DFT results

crystal; space group; system; theory; average transverse strain [%]
LN-type ZnSnO3; -; +1.5% uniaxial strain along [1-100]; r2SCAN; -0.487
chalcopyrite ZnSnP2; I-42d; +0.8% uniaxial strain along [001]; HSE06; -0.261
chalcopyrite ZnSiP2; I-42d; -1% uniaxial strain along [110]; r2SCAN; 0.227
Ga3AlN4; R3m; +0.8% uniaxial strain along [11-20]; HSE06; -0.198
BaLa2SnO6; R3; +3% uniaxial strain along [0001]; r2SCAN; -0.682
LiSrCuF6; P312; +0.75% uniaxial strain along [1-100]; HSE06; -0.248
SiC; P3m1; +3% uniaxial strain along [11-20]; HSE06; -0.446
PdCu4; I4/m; +1.5% uniaxial strain along [001]; r2SCAN; -0.617
C40 CrSi2; -; +4.5% uniaxial strain along [11-20]; HSE06; -0.655
2H-WTe2; P63/mmc; +2% uniaxial strain along [0001]; r²SCAN+rVV10; -0.113
MgCd3S4; P3m1; +3% uniaxial strain along [0001]; r2SCAN; -0.941
HfSiO4; I41/amd; +1% uniaxial strain along [001]; HSE06; -0.305
Cs3PS3; R3m; -1.5% uniaxial strain along [1-100]; r2SCAN; 0.360
SnTiGe2Te2; P4mm; +2.4% uniaxial strain along [001]; PBEsol; -0.735
Cu4Si; I4/m; +0.75% uniaxial strain along [001]; r2SCAN; -0.278
SrCdBiF; P4/nmm; +1% uniaxial strain along [110]; HSE06; -0.367
low-pressure Mg3BN3; -; +1.5% uniaxial strain along [1-100]; r2SCAN; -0.448
BiSeO; I4/mmm; -1% uniaxial strain along [001]; PBEsol; 0.213
Cu2Bi2O2SSe; P4mm; +1.2% uniaxial strain along [001]; r²SCAN+D3(BJ); -0.332
AlSb; P42/mnm; -0.5% uniaxial strain along [110]; r2SCAN; 0.153
chalcopyrite CuBSe2; I-42d; -4.5% uniaxial strain along [001]; r2SCAN; 1.662
SrCuSeF; P4/nmm; +2% uniaxial strain along [110]; HSE06; -0.692
MgSiO3 ilmenite; -; -0.75% uniaxial strain along [1-100]; r2SCAN; 0.180
AlN; R3m; +1.6% uniaxial strain along [0001]; r2SCAN; -0.235
wurtzite ZnSe; P63mc; +1% uniaxial strain along [1-100]; r2SCAN; -0.281
rhombohedral Bi2Te3; R-3m; -2.4% uniaxial strain along [1-100]; r²SCAN+D3(BJ); 0.816
TaTi2SiC4; P3m1; -2.4% uniaxial strain along [0001]; r2SCAN; 0.769
InGaAsP; P-4m2; +0.75% uniaxial strain along [001]; HSE06; -0.243
Si4C3Ge; I-42m; -0.8% uniaxial strain along [001]; r2SCAN; 0.203
SnGe4SSe4; R3m; -2% uniaxial strain along [0001]; r2SCAN; 0.393
GaAl3AsSb3; R3m; -1.5% uniaxial strain along [1-100]; r2SCAN; 0.362
rhombohedral LaAlO3; R-3c; +2% uniaxial strain along [11-20]; r2SCAN; -0.449